Calculated properties

SnGeSi$_{2}$O$_{8}$ in P3, 8 GPa
functional: HSE06@PBE
calculated band gap: 4.90 eV

ReMoC$_{2}$Te$_{2}$ in P2/m
functional: r²SCAN+rVV10
density of states within about 0.2 eV of the Fermi level: 0.449 states/eV per atom

cadmium silicon diarsenide in R3m
functional: PET-MAD-S 1.6 (machine-learned potential)
shear modulus (Hill average): 22.84 GPa
Young's modulus (Hill average): 60.58 GPa
elastic constant C11: 84.96 GPa
elastic constant C12: 46.28 GPa
elastic constant C13: 37.18 GPa
elastic constant C33: 114.7 GPa

Al$_{4}$PAs$_{2}$Sb in Pm
functional: HSE06 hybrid DFT
calculated smallest direct gap: 1.467 eV

Hg2ZnTe3 in Imm2, +1.5% biaxial strain in the (010) plane
functional: DFT-LDA
longest distance from Zn to its first shell of neighbours: 2.653 Å
strain normal to the (010) plane: -1.312 %

ordered Sc$_{0.5}$In$_{0.5}$N in P4/mmm, under uniaxial strain of -2% in the [110] direction
functional: SevenNet-l3i5+D3(BJ) (machine-learned potential)
energy relative to the unstrained cell: 4.695 meV/atom
uniaxial stress, positive in tension: -6.431 GPa

NbTa$_{2}$N$_{3}$ in P$\bar{6}$2m
functional: GGA-PBEsol
formation energy: -1.38 eV per atom

FeAlNi$_{2}$ in P4/mmm
functional: GGA-PBE
volume: 11.8 Å³ per atom